Compound & Space group & Functional & Splitting of the conduction edge between the spins by G0W0 from HSE06 with spin-orbit coupling [eV] & Band gap by G0W0 from HSE06 with spin-orbit coupling [eV] & Margin from the conduction edge up to the lowest empty d level by G0W0 from HSE06 with spin-orbit coupling [eV] \\
\hline
YMoO3 & Pnma, No. 62 & spin-polarised G0W0 from HSE06 (with r2SCAN+U's spin-orbit coupling added) & 0.00 & 3.19 & 0.00 \\